DFT results

α-cristobalite SiO2(101) with 4.9 single silanols per nm², I atom (bonded to Ta; one of 5 alike) of intact adsorbed TaI5, coverage 0.61 per nm² by r2SCAN on r2SCAN+rVV10 geometries => Bader charge of I (ground state) -0.33 e, Bader charge of I (with the core hole, counting its charge) 0.15 e, adsorbate's gain of Bader electrons with the core hole (which overstates the charge transfer) 0.09, range of the initial-state I 3d5/2 shifts over the like atoms (highest less lowest) 0.53 eV